First-principles data

Crystal & Symmetry & Theory & Result \\
\hline
TiSn7O16 & C2 & r2SCAN+rVV10 & V/N 11.6 Å³/atom \\
Li₂ZnGe₅ & I-42d & HSE06 & computed bandgap energy 0.58 eV \\
Cd₃SiO₅(201) surface & P4/nmm & r2SCAN & surface formation energy 1.07 J m⁻² \\
GdBi₇MnGe₇Te₂₀ & Cm & HSE06 & computed bandgap energy 1.21 eV \\